{"formula": "Zr(NH3)F4", "sg": "P-1", "xc": "r2SCAN+rVV10", "conduction-band effective mass at 6° from [110] [m_e]": 3.4, "conduction-band effective mass at 11° from [1−10] [m_e]": 5.8}